Calculated properties

Within r2SCAN, an O atom (bonded to 3 Ga; 3.73 Å from the defect) at interstitial H (charge -1; as a hydroxyl; nearest metals Ga at 2.3 Å, Ga at 2.5 Å, Ga at 2.5 Å, Ga at 2.9 Å and In at 3.3 Å) in amorphous indium gallium zinc oxide with an atomic ratio of In:Ga:Zn = 1:4:1 (remark: not checked against measurements; a learned potential made the glass; metals trap two of the electrons, and in HSE06 such forms are almost never as stable as charge +1; includes a lasting rearrangement of the glass; without the cell's charged background, about 0.2 eV higher per unit of positive charge; with the core hole its sign may differ) is found to have an O 1s BE shift (initial state only) vs. mean O BE of the defect-free film of 0.77 eV and an initial-state oxygen 1s core-electron binding energy minus that of the same atom without the defect of 0.25 eV. An O atom (of a hydroxyl; neighbours In at 2.16 Å (which has 5 O), In at 2.29 Å (6 O), In at 2.46 Å (6 O); H at 0.972 Å; 0.97 Å from the defect) at interstitial H (charge +1; as a hydroxyl; nearest metals In at 2.7 Å, In at 2.7 Å, In at 2.7 Å, In at 3.2 Å and In at 3.2 Å) in amorphous In-Ga-Zn oxide (In:Ga:Zn = 10:1:1) was studied in r2SCAN (remark: not checked against measurements; a learned potential made the glass; the structure isn't a minimum in HSE06; without the cell's charged background, about 0.2 eV higher per unit of positive charge; with the core hole its sign may differ), where its O 1s BE shift (initial state only) vs. mean O BE of the defect-free film equals 0.80 eV and its initial-state oxygen 1s core-electron binding energy minus that of the same atom without the defect equals 1.72 eV.